## (001)-oriented orthorhombic Ta$_6$W$_5$Al surface (space group Immm), 6.8 Å film
r²SCAN results
⟨d$_{NN}$⟩: 2.735 Å
slab thickness between the outermost nuclei: 4.533 Å
min. internuclear distance: 2.679 Å

## (101)-oriented tetragonal Ag$_9$Cu surface (space group P4/mmm), 11.3 Å film
HSEsol results
remark: doubtful: it includes the strain energy of another functional's geometry
specific surface energy: 1.15 J/m2

## tetragonal Au$_4$Cu$_4$Ge (space group I4/mmm), point defect Ga$_{\mathrm{Au}}$, 1 in 12
HSE results
remark: doubtful
substitution energy: -0.29 eV

## orthorhombic PdCu$_5$Zn$_6$ (space group Cmmm)
GGA-PBEsol results
V/N: 12.6 Å³/atom